Computed values

1. amorphous Si$_3$N$_4$ surface with 4.3 NH$_2$ nm⁻² and 4.3 NH nm⁻², reaction N-H* + Hf(MeCp)2Me2 → N-Hf(MeCp)2Me* + CH4 (Hf(MeCp)2Me2 = dimethylbis(methylcyclopentadienyl)hafnium) at a full inhibitor layer of acetylacetone (enol) (bound by Hacac + NH2* → C5H7O2* + NH3; 3.4 per nm²), less one molecule per cell,, 1.16 nm² cell: r²SCAN+rVV10 (remark: not checked against measurements; its edge-sharing tetrahedra may be unusually reactive; one patch of a glass that a learned potential made; the slab has a lower form) E$_{TS}$ − E(separated reactants) 1.61 eV, activation barrier relative to the adsorbed state 2.51 eV, TS energy on the inhibited surface relative to that on the uninhibited surface, each at its best site 1.49 eV, ΔE$_{rxn}$ (separated reactants → separated products) -0.22 eV
2. hydrogenated amorphous silicon carbonitride (SiCN:H) with 39% H (modelled as Si36N22C28H54), reaction Si-N + HBr → Si-Br + H-N of one molecule with one Si-N bond, at one 1.77 Å bond picked for a low transition state, with the attacked Si bonded to 1 H, 1 N and 2 C, and the leaving N to 1 H and 2 Si at angles of 114° and 121° to the bond: r²SCAN on r²SCAN+rVV10 geometries (remark: barely checked against measurements; the glass is a bond-switching model; probably about 0.2 eV too low, to judge by coupled cluster on molecules; the highest of 2 saddles) TS energy (relative to the isolated molecule and bare glass) 0.16 eV, reaction barrier measured from the molecule's most stable state beside the bond 0.33 eV
3. amorphous Si$_{36}$O$_{75}$H$_6$ cell representing SiO$_2$ with one OH per six silicon atoms, reaction Si-OH + NH3 → Si-NH2 + H2O of one molecule with one Si-OH bond, at one 1.61 Å bond picked as typical, with the attacked Si bonded to 4 O, and the leaving O to 1 H and 1 Si at an angle of 123° to the bond: r²SCAN on r²SCAN+rVV10 geometries (remark: barely checked against measurements; the glass is a bond-switching model; probably about 0.2 eV too low, to judge by coupled cluster on molecules) TS energy (relative to the isolated molecule and bare glass) 1.42 eV, reaction barrier measured from the molecule's most stable state beside the bond 1.77 eV
4. a-SiO$_2$ with an OH site density of 4.1 sites/nm², reaction [C2H3O2]* + HfCp(NMe2)3 → NMe2* + [C2H3O2]Hf(C5H5)(NMe2)2 (HfCp(NMe2)3 = (cyclopentadienyl)tris(dimethylamido)hafnium) at a full inhibitor layer of acetic acid (bound by AcOH + OH* → C2H3O2* + H2O; 3.4 per nm²), 1.45 nm² cell: HSE06-D3(BJ)//r²SCAN+rVV10 (remark: not checked against measurements; an unconfirmed saddle; one patch of a glass that a learned potential made; the slab has a lower form) E$_{TS}$ − E(separated reactants) 0.28 eV, activation barrier relative to the adsorbed state 1.10 eV
5. clean ruthenium (0001) surface, reaction Ru(tmm)(CO)3 → Ru(tmm)(CO)3* (between the inhibitors; Ru(tmm)(CO)3 = tricarbonyl(trimethylenemethane)ruthenium) at a full inhibitor layer of benzaldehyde (bound by benzaldehyde → C7H5O* + ½ H2; 2.5 per nm²), less one molecule per cell,, 1.57 nm² cell: r²SCAN+rVV10 (remark: not checked against measurements; the inhibitors move aside, over an unknown barrier; the top may be a constrained point on the way into the layer) E$_{TS}$ − E(separated reactants) -0.43 eV, activation barrier relative to the adsorbed state 0.38 eV
6. bare TiN(100), reaction MoF6 → MoF6* (between the inhibitors) at a full inhibitor layer of aniline (bound by aniline → C6H6N* + ½ H2; 4.5 per nm²), less one molecule per cell,, 1.78 nm² cell: rev-vdW-DF2//r²SCAN+rVV10 (remark: not checked against measurements; the top may be a constrained point on the way into the layer) E$_{TS}$ − E(separated reactants) -1.03 eV
7. model ruthenium native oxide, disordered RuO$_2$ on Ru(0001), OH density 3.8 per nm², reaction O-H* + SiMe3(NMe2) → O-SiMe3* + HNMe2 (SiMe3(NMe2) = (dimethylamino)trimethylsilane), 1.57 nm² cell: RPBE//r²SCAN+rVV10 (remark: r2SCAN+rVV10 missed its lab check on barriers; a structure isn't fully relaxed; its electronic state is in doubt; one patch of a glass that a learned potential made; other bonds change too) E$_{TS}$ − E(separated reactants) 1.23 eV
8. wurtzite CoO(0001) with 5.7 bridging OH per nm² (a model of cobalt's native oxide), reaction OH* + aniline → NHPh* + H2O, 1.40 nm² cell: optB88-vdW//r²SCAN+rVV10 (remark: r2SCAN+rVV10 missed its lab check on barriers; this method nearly closes the oxide's gap) E$_{TS}$ − E(separated reactants) -0.84 eV
9. a-Ta$_2$O$_5$ with an OH site density of 4.7 sites/nm², reaction [C4H9S]* + Ru(EtCp)2 → EtCp* + [C4H9S]Ru(EtCp) (Ru(EtCp)2 = bis(ethylcyclopentadienyl)ruthenium) at a full inhibitor layer of butanethiol (bound by BuSH + OH* → C4H9S* + H2O; 3.1 per nm²), 1.27 nm² cell: HSE06-D3(BJ)//r²SCAN+rVV10 (remark: not checked against measurements; from a constrained structure, not a true saddle; one patch of a glass that a learned potential made; the slab has a lower form) E$_{TS}$ − E(separated reactants) 2.29 eV, activation barrier relative to the adsorbed state 3.16 eV
10. a-Al$_2$O$_3$ with an OH site density of 7.2 sites/nm², reaction MoCl5 → MoCl4* + Cl* at a full inhibitor layer of CF3C2H4SH (bound by CF3C2H4SH + OH* → C3H4SF3* + H2O; 2.7 per nm²), 1.11 nm² cell: HSE06-D3(BJ)//r²SCAN+rVV10 (remark: not checked against measurements; from a constrained structure, not a true saddle; one patch of a glass that a learned potential made; the slab has a lower form) E$_{TS}$ − E(separated reactants) -0.41 eV, activation barrier relative to the adsorbed state 1.54 eV, TS energy on the inhibited surface relative to that on the uninhibited surface, each at its best site 1.55 eV
11. methylated silica glass (SiCOH) with three Si atoms per methyl group (simulation cell Si$_{30}$C$_{10}$O$_{55}$H$_{30}$), reaction Si-CH3 + H2 → Si-H + CH4 of one molecule with one Si-CH3 bond, at one 1.84 Å bond picked as typical, with the attacked Si bonded to 3 O and 1 C, and the leaving C to 3 H and 1 Si at angles of 111°, 111° and 111° to the bond: PBE0-D3(BJ) on r²SCAN+rVV10 geometries (remark: barely checked against measurements; the glass is a bond-switching model; other bonds change too; probably about 0.2 eV too low, to judge by coupled cluster on molecules) TS energy (relative to the isolated molecule and bare glass) 2.94 eV, reaction barrier measured from the molecule's most stable state beside the bond 3.01 eV
12. clean tungsten (110) surface, reaction AlMe3 → C3H8Al* + H* (by C-H scission; AlMe3 = trimethylaluminium) at a full inhibitor layer of butanethiol (bound by BuSH → C4H9* + S* + ½ H2; 2.7 per nm²), 1.48 nm² cell: rev-vdW-DF2//r²SCAN+rVV10 (remark: not checked against measurements; the inhibitors move aside, over an unknown barrier) E$_{TS}$ − E(separated reactants) 0.45 eV, activation barrier relative to the adsorbed state 1.29 eV, TS energy on the inhibited surface relative to that on the uninhibited surface, each at its best site 1.86 eV
13. a-HfO$_2$ with an OH site density of 6.7 sites/nm², reaction O-H* + Hf(NMe2)4 → O-Hf(NMe2)3* + HNMe2 (Hf(NMe2)4 = tetrakis(dimethylamido)hafnium) at a full inhibitor layer of aniline (bound by aniline + OH* → C6H6N* + H2O; 4.2 per nm²), less one molecule per cell,, 1.19 nm² cell: rev-vdW-DF2//r²SCAN+rVV10 (remark: not checked against measurements; a surface atom is drawn up, over an unknown barrier; an unconfirmed saddle; one patch of a glass that a learned potential made) E$_{TS}$ − E(separated reactants) 0.43 eV, activation barrier relative to the adsorbed state 1.17 eV, TS energy on the inhibited surface relative to that on the uninhibited surface, each at its best site 2.10 eV
14. clean platinum (111) surface, reaction HfCp2Me2 → Hf(C5H5)Me2* + C5H5* (HfCp2Me2 = bis(cyclopentadienyl)dimethylhafnium), 1.07 nm² cell: r²SCAN+rVV10 (remark: this method missed its lab check on barriers; a higher saddle may lie on the way; its electronic state is in doubt) E$_{TS}$ − E(separated reactants) -2.10 eV
15. clean copper (111) surface, reaction Ru(tmm)(CO)3 → Ru(CO)3* + tmm* (Ru(tmm)(CO)3 = tricarbonyl(trimethylenemethane)ruthenium) at a full inhibitor layer of benzotriazole (bound by benzotriazole → C6H4N3* + ½ H2; 4.7 per nm²), 1.48 nm² cell: r²SCAN+rVV10 (remark: not checked against measurements; a surface atom is drawn up, over an unknown barrier; from a constrained structure, not a true saddle; its electronic state is in doubt) E$_{TS}$ − E(separated reactants) 3.47 eV, activation barrier relative to the adsorbed state 3.93 eV, TS energy on the inhibited surface relative to that on the uninhibited surface, each at its best site 4.01 eV
16. Si(100)(2×1) saturated with one OH/H pair per dimer (all OH on one side of the row), reaction O-[C3H9Si]* + MoO2Cl2 → O-MoOCl2(O[C3H9Si])* at a full inhibitor layer of (dimethylamino)trimethylsilane (bound by SiMe3(NMe2) + H* → SiC3H9* + C2H7N; 3.4 per nm²), 1.18 nm² cell: HSE06-D3(BJ)//r²SCAN+rVV10 (remark: not checked against measurements) E$_{TS}$ − E(separated reactants) 2.23 eV, activation barrier relative to the adsorbed state 2.65 eV, reaction energy to the adsorbed products, relative to the separated reactants 0.48 eV